compound	space group	method	longitudinal sound velocity vl (polycrystalline) [km s⁻¹]	transverse acoustic velocity vT in polycrystalline form [km s⁻¹]	Debye temperature (elastic) [K]	measured
orthorhombic MnCo3Te2Se2	Cmm2	GGA-PBEsol	3.493	1.653	207.9	-
fcc Cu	-	GFN1-xTB (tight binding)	3.576	1.552	216.8	longitudinal speed of sound = 4760 m/s (298 K, annealed), transverse speed of sound = 2.31 km/s (298 K, isotropic medium value), Debye temperature = 343 K (low-temperature value)